Task: estimate the r2SCAN meta-GGA result for the zirconium gallium carbide Zr₃GaC₂ in P6₃/mmc.
Answer: bulk modulus 155 GPa

Q: What does r²SCANh give for rubidium tetraperoxomolybdate(VI) (Rb₂Mo(O₂)₄) in P2₁/c?
A: The theoretical VBM–CBM gap is 2.88 eV.